Computed values

At the r2SCAN+rVV10 level, NdBr2F (P63/mmc) (remark: 4f levels left out) shows a theoretical band gap of 4.09 eV.